Calculations on Ti_Ir^{×} (site 2 of 2) in cubic Ti6Ir7Al16 (Fm-3m) (29-site supercell, all Δμ = 0 relative to the elemental phases) with GGA-PBE yield a formation energy E_f of 3.4 eV.

Calculations on Te_Se^{×} (next to 4 Be) in monoclinic Be2Zn3Se2Te3 (Cm) (30-site supercell, all Δμ = 0 relative to the elemental phases) with WC (remark: doubtful: it includes the strain energy of another functional's geometry) yield a formation energy E_f of 0.3 eV.

Calculations on a neutral C-on-Si antisite in 2H-SiC (P63mc) (under -0.75% of biaxial strain in the (0001) plane, 48-atom cell, Si-rich) with PET-OMat-S (machine-learned potential) yield a formation energy E_f of 3.5 eV.

With PBE+D3(BJ), we obtain for V_O^{×} in α-PbO2-type germanium oxide (in the oxygen-rich limit, using a cell of 24 atoms) (remark: doubtful: it includes the strain energy of another functional's geometry) a formation energy E_f of 4.1 eV.

Calculations on V_Al^{×} (site 5 of 5) in trigonal NbMoAl10 (P312) (36-site supercell, all Δμ = 0 relative to the elemental phases) with r2SCAN meta-GGA yield a formation energy E_f of 2.5 eV.

Calculations on a neutral Cr vacancy (site 2 of 3) in Cr2S3 (R-3) (30-atom cell, Cr-rich) with GGA-PBE (remark: doubtful: it includes the strain energy of another functional's geometry) yield a formation energy E_f of 2.6 eV.

With PW91, we obtain for V_N^{×} (site 1 of 4) in rhombohedral AlB5N6 (R3) (48-site supercell, all Δμ = 0 relative to the elemental phases) (remark: doubtful: it includes the strain energy of another functional's geometry) a formation energy E_f of 6.7 eV.

With PET-OMat-S (machine-learned potential), we obtain for V_Al^{×} (site 4 of 4) in monoclinic CuAl7 (C2/m) (in the aluminum-rich limit, using a cell of 24 atoms) a formation energy E_f of 0.6 eV.

With PBE+D3(BJ), we obtain for a neutral Se-on-S antisite (site 3 of 4) in Hf3S4Se2 (P3m1) (36-atom cell, from the pure elements) a formation energy E_f of 0.6 eV.

Calculations on V_Ti^{×} in monoclinic titanium trisulphide (TiS3) (P21/m) (in the titanium-rich limit, using a cell of 32 atoms) with PET-MAD-S 1.6+D3(BJ) (machine-learned potential) yield a formation energy E_f of 7.2 eV.

With BLYP, we obtain for v_C^{×} (3-fold site) in rhombohedral TlVC2 (R3m) (28-site supercell, all Δμ = 0 relative to the elemental phases) (remark: doubtful: it includes the strain energy of another functional's geometry) a formation energy E_f of 0.8 eV.

Calculations on Ga_i^{×} in orthorhombic GaAl11 (Amm2) (in the gallium-rich limit, using a cell of 36 atoms) with GGA-PBEsol (remark: doubtful) yield a formation energy E_f of 2.5 eV.

With PBE+D3, we obtain for a neutral C vacancy (site 3 of 4) in SnSi5C6 (R3) (24-atom cell, from the pure elements) (remark: doubtful: it includes the strain energy of another functional's geometry) a formation energy E_f of 4.9 eV.

Calculations on V_Al^{×} (site 3 of 5) in monoclinic GaAl5P6 (Cm) (36-site supercell, all Δμ = 0 relative to the elemental phases) with MS2 (remark: doubtful: it includes the strain energy of another functional's geometry) yield a formation energy E_f of 5.4 eV.

Calculations on a neutral Hf vacancy in a sheet of HfSSe (36-atom cell, from the pure elements) with DFT-LDA yield a formation energy E_f of 7.8 eV.

With GGA-PBEsol, we obtain for a neutral Cr-on-Si antisite in Cr3Si (Pm-3n) (32-atom cell, Si-rich) a formation energy E_f of 2.9 eV.

With r2SCAN+D4, we obtain for Li_i^{×} in orthorhombic Ba2OI2 (Ibam) (30-site supercell, all Δμ = 0 relative to the elemental phases) (remark: doubtful: it includes the strain energy of another functional's geometry) a formation energy E_f of 1.6 eV.

With PET-OMAD-S (machine-learned potential), we obtain for Cu_i^{×} in trigonal GaInAsSb (P3m1) (36-site supercell, all Δμ = 0 relative to the elemental phases) a formation energy E_f of 1.0 eV.

Calculations on a neutral Al vacancy (site 1 of 2) in InAlN2 (P3m1) (32-atom cell, from the pure elements) with GGA-PBEsol yield a formation energy E_f of 8.2 eV.

With r2SCAN meta-GGA, we obtain for C_i^{×} in trigonal Zr6CN5 (P-3m1) (36-site supercell, all Δμ = 0 relative to the elemental phases) a formation energy E_f of 4.0 eV.

With r2SCAN meta-GGA, we obtain for V_La^{×} in tetragonal lanthanum carbide (I4/mmm) (in the carbon-rich limit, using a cell of 24 atoms) a formation energy E_f of 4.0 eV.

Calculations on Mo_Ti^{×} in hexagonal TiMoTe4 (P-6m2) (+1.5% biaxial (0001) strain, 24-atom supercell, elemental reference states) with DFT-LDA yield a formation energy E_f of 1.8 eV.

Calculations on V_Sr^{×} in tetragonal Sr2TiNbO6 (I4/m) (30-site supercell, all Δμ = 0 relative to the elemental phases) with MACE-MPA-0 (machine-learned potential) yield a formation energy E_f of 2.8 eV.

Calculations on V_Ta^{×} in monoclinic aluminum orthotantalate (AlTaO4) (P2/c) (24-site supercell, all Δμ = 0 relative to the elemental phases) with GGA-PBE (remark: doubtful: it includes the strain energy of another functional's geometry) yield a formation energy E_f of 16.5 eV.